compound & symmetry & system & method & remark & minimum eigenvalue of ΔP_ij = P_ij(saddle) − ⟨P_ij(ground state)⟩, averaged over orientations, P being the elastic dipole tensor (positive for expansion) [eV] & intermediate principal component of the activation elastic dipole, saddle point minus orientation-averaged ground state (positive if it expands the crystal) [eV] & largest principal value of the saddle-point elastic dipole tensor relative to the orientationally averaged ground-state dipole tensor (positive for lattice expansion) [eV] \\
\hline
beta-silicon nitride & - & silver interstitial migration, path: the lowest for long-range travel along one line, charge +1 & PBEsol & not checked against measurements & -0.4 & 0.3 & 0.3 \\
rhodium metal (Rh) & - & diffusion of rhodium-site magnesium via rhodium vacancies, path: the lowest for long-range travel & r2SCAN & the same calculation in PBEsol missed its lab check & -1.3 & 2.9 & 13.6 \\
diamond (carbon) & - & hydrogen interstitial migration, path: the lowest for long-range travel, charge -1 & PBEsol & the same calculation in r2SCAN missed its lab check & -17.7 & -5.9 & 18.6 \\
α-Ti & P63/mmc & Ga migration by the vacancy mechanism, path: the lowest for long-range travel within one plane, on Ti's site, paired with a vacancy of Ti & PBEsol & a rival form or path lies close; this method missed its lab check & -3.1 & -1.7 & 9.2 \\
titanium mononitride (TiN) & - & boron interstitial migration, path: the lowest for long-range travel & RPBE & a rival form or path lies close; not checked against measurements & -2.8 & -2.8 & 15.8 \\
Nb & Im-3m & Mn migration by the vacancy mechanism, path: the lowest for long-range travel, on Nb's site, paired with a vacancy of Nb & PBEsol & an unconfirmed saddle; this method missed its lab check & 0.6 & 6.9 & 6.9 \\
iridium (Ir) & - & diffusion of iridium-site silicon via iridium vacancies, path: the lowest for long-range travel & r2SCAN & the same calculation in PBEsol missed its lab check & 2.6 & 2.7 & 15.7 \\
gallium(III) arsenide (GaAs) & - & manganese interstitial migration, path: the lowest for long-range travel, charge +2 & PBEsol & the same calculation in r2SCAN missed its lab check & 1.2 & 2.1 & 2.1 \\
α-quartz SiO2 & P3221 & Mg migration by the interstitial mechanism, path: the lowest for long-range travel along one line, charge +2 & HSE06 & not checked against measurements & -1.9 & 1.8 & 2.7 \\
BN & F-43m & F migration by the interstitial mechanism, path: the lowest for long-range travel, charge -1 & r2SCAN & depends on the cell's size; not checked against measurements & -19.0 & -14.3 & 47.6 \\
sinoite (disilicon dinitride oxide) & - & phosphorus interstitial migration, path: the lowest for long-range travel along one line, charge -1 & HSE06 & not checked against measurements & -8.1 & -6.1 & -0.4 \\
aluminum (Al) & - & diffusion of aluminum-site zinc via aluminum vacancies, path: the lowest for long-range travel & PBEsol & a rival form or path lies close; this method missed its lab check & -0.4 & 0.5 & 4.2 \\
HfO2 & Pca21 & C migration by the interstitial mechanism, path: the lowest for long-range travel along one line, charge +4 & HSE06 & a rival form or path lies close; not checked against measurements & -11.5 & -7.6 & 7.5 \\
ruthenium metal (Ru) & - & diffusion of ruthenium-site copper via ruthenium vacancies, path: the lowest for long-range travel & PBEsol & this method missed its lab check & -1.3 & -0.4 & 12.0 \\
diamond cubic Si & Fd-3m & Zn migration by the interstitial mechanism, path: the lowest for long-range travel, charge +2 & HSE06 & the same calculation in r2SCAN missed its lab check & 0.6 & 3.0 & 3.0 \\
ordered Hf0.5Zr0.5O2 & Pc & tungsten interstitial migration, an ordered alloy, path: the lowest for long-range travel along one line, charge +2 & HSE06 & a rival form or path lies close; not checked against measurements & -26.2 & 0.9 & 10.9 \\
bixbyite indium(III) oxide & - & diffusion of oxygen-site carbon via oxygen vacancies, path: the lowest for long-range travel, charge 0 & r2SCAN & depends on the cell's size; a rival form or path lies close; not checked against measurements & -7.5 & 3.6 & 9.2 \\
fluorite calcium fluoride & - & diffusion of fluorine-site oxygen via fluorine vacancies, path: the lowest for long-range travel, charge 0 & HSE06 & not checked against measurements & -4.3 & 1.2 & 4.4 \\
germanium (Ge) & - & potassium interstitial migration, path: the lowest for long-range travel, charge +1 & PBEsol & the same calculation in r2SCAN missed its lab check & -9.1 & 7.4 & 7.4 \\
corundum (aluminum oxide) & - & nitrogen interstitial migration, path: the lowest for long-range travel, charge +3 & r2SCAN & depends on the cell's size; not checked against measurements & -8.4 & 8.8 & 25.2 \\
fluorite-type cobalt disilicide & - & diffusion of silicon-site arsenic via silicon vacancies, path: the lowest for long-range travel & PBEsol & a rival form or path lies close; not checked against measurements & -3.7 & -2.2 & 16.1 \\
tungsten (W) & - & fluorine interstitial migration, path: the lowest for long-range travel & r2SCAN & the same calculation in PBEsol missed its lab check & -7.3 & 1.9 & 6.2 \\
β-silicon carbide & - & tin interstitial migration, path: the lowest for long-range travel, charge +4 & HSE06 & a rival form or path lies close; not checked against measurements & -9.5 & -2.8 & 20.4 \\
anatase titania & - & indium interstitial migration, path: the lowest for long-range travel, charge +3 & HSE06 & not checked against measurements & -19.9 & -6.6 & 1.4 \\
indium(III) phosphide (InP) & - & diffusion of phosphorus-site arsenic via phosphorus vacancies, path: the lowest for long-range travel, charge +1 & HSE06 & a rival form or path lies close; the same calculation in r2SCAN missed its lab check & -2.5 & 1.3 & 13.6 \\
IGZO (InGaZnO4) & P2/m & silver interstitial migration, with its cations ordered, path: the lowest for long-range travel along one line, charge +1 & PBEsol & a rival form or path lies close; not checked against measurements & -9.4 & -3.0 & 3.2 \\
hexagonal lanthana & - & diffusion of lanthanum-site gallium via lanthanum vacancies, path: the lowest for long-range travel within one plane, charge -3 & r2SCAN & a rival form or path lies close; not checked against measurements & -3.9 & 2.5 & 10.7 \\
monoclinic gallium(III) oxide & - & carbon interstitial migration, path: the lowest for long-range travel along one line, charge +4 & r2SCAN & a rival form or path lies close; not checked against measurements & -4.5 & -0.9 & 4.1 \\
wurtzite ZnO & P63mc & Ga migration by the vacancy mechanism, path: the lowest for long-range travel within one plane, on Zn's site, paired with a vacancy of Zn, charge -1 & r2SCAN & a rival form or path lies close; not checked against measurements & -10.9 & -4.5 & -1.0 \\
platinum (Pt) & - & carbon interstitial migration, path: the lowest for long-range travel & PBEsol & this method missed its lab check & -7.3 & 3.8 & 3.8 \\
MnP-type nickel monosilicide & Pnma & diffusion of silicon-site boron via silicon vacancies, path: the lowest for long-range travel along one line & PBEsol & a rival form or path lies close; not checked against measurements & -0.3 & 4.6 & 6.1 \\
gold (Au) & - & oxygen interstitial migration, path: the lowest for long-range travel & r2SCAN & the same calculation in PBEsol missed its lab check & -1.3 & 0.5 & 0.5 \\